{"formula": "AlBN₂", "sg": "No. 8", "xc": "PBEsol", "energy of mixing from BN and AlN in the P63mc structure [meV/atom]": 333.0}